{"compound": "rhombohedral Hf₂TiNbN₄", "space_group": "No. 160", "system": "ε_biax = +2% in the (0001) plane", "method": "GGA-PBEsol", "out-of-plane strain normal to (0001) [%]": -1.938}
{"compound": "hexagonal BaBPF₁₀", "space_group": "No. 189", "system": "ε_biax = +1.5% in the (0001) plane", "method": "GGA-PBE", "out-of-plane strain normal to (0001) [%]": -1.813}
{"compound": "InGaAlP3", "space_group": "P3m1", "system": "+1% biaxial strain in the (0001) plane", "method": "GGA-PBEsol", "out-of-plane strain normal to (0001) [%]": -0.540}
{"compound": "hexagonal LaNi₂Si₃", "space_group": "No. 191", "system": "ε_biax = +2.4% in the (0001) plane", "method": "GGA-PBEsol", "out-of-plane strain normal to (0001) [%]": -1.640}
{"compound": "rhombohedral Ge₃Si₃N₈", "space_group": "No. 166", "system": "ε_biax = +1% in the (0001) plane", "method": "GGA-PBE", "out-of-plane strain normal to (0001) [%]": -0.277}
{"compound": "alpha-Si₃N₄", "space_group": "No. 159", "system": "ε_biax = -0.75% in the (0001) plane", "method": "GGA-PBE", "out-of-plane strain normal to (0001) [%]": 0.419}
{"compound": "hexagonal Mo₂S₃Te", "space_group": "No. 187", "system": "ε_biax = +1% in the (0001) plane", "method": "PBE+D3(BJ)", "out-of-plane strain normal to (0001) [%]": -0.365}
{"compound": "trigonal LaYSc₂O₆", "space_group": "No. 164", "system": "ε_biax = -0.5% in the (0001) plane", "method": "r²SCAN", "out-of-plane strain normal to (0001) [%]": 0.514}
{"compound": "trigonal W₄Se₅Te₃", "space_group": "No. 156", "system": "ε_biax = -3.6% in the (0001) plane", "method": "PBE+D3(BJ)", "out-of-plane strain normal to (0001) [%]": 1.523}
{"compound": "trigonal TiCoNi₂Al₂", "space_group": "No. 156", "system": "ε_biax = +2% in the (0001) plane", "method": "GGA-PBE", "out-of-plane strain normal to (0001) [%]": -1.090}
{"compound": "MgGeN2", "space_group": "R-3m", "system": "-1% biaxial strain in the (0001) plane", "method": "GGA-PBEsol", "out-of-plane strain normal to (0001) [%]": 0.248}
{"compound": "hexagonal WMoS₂Se₂", "space_group": "No. 187", "system": "ε_biax = +1% in the (0001) plane", "method": "PBE+D3(BJ)", "out-of-plane strain normal to (0001) [%]": -0.345}
{"compound": "hexagonal MnTe", "space_group": "No. 194", "system": "ε_biax = +3.6% in the (0001) plane", "method": "GGA-PBEsol", "out-of-plane strain normal to (0001) [%]": -2.910}
{"compound": "rhombohedral RuPt", "space_group": "No. 166", "system": "ε_biax = +1% in the (0001) plane", "method": "r²SCAN", "out-of-plane strain normal to (0001) [%]": -0.620}
{"compound": "trigonal Ge₇C", "space_group": "No. 156", "system": "ε_biax = +1.6% in the (0001) plane", "method": "r²SCAN", "out-of-plane strain normal to (0001) [%]": -0.394}
{"compound": "KZn2BO3Cl2", "space_group": "R32", "system": "-1.6% biaxial strain in the (0001) plane", "method": "GGA-PBEsol", "out-of-plane strain normal to (0001) [%]": 2.310}